interstitial H near the interface of nitrided SiO2 on the polar faces of 4H-SiC, 1.2 Å into the amorphous SiO2 from interface 2, the C face, (000-1), of 4H-SiC against nitrided SiO2, bonded to 1 N at charge +1, bonded to 1 O at charge -1; HSE06 (remark: one site in one model; the H stays a proton, with its electrons on the stack's own atoms; its depth differs with its charge; this method missed its lab check); defect level (+1/-1) above EV of 4H-SiC: 2.13 eV; depth of the +1/-1 charge transition level below the conduction band edge of 4H-SiC: 1.01 eV; E(+1/-1) − EV, with EV of amorphous SiO2: 4.41 eV; CTL (+1/-1) depth below the a-SiO2 CBM: 3.07 eV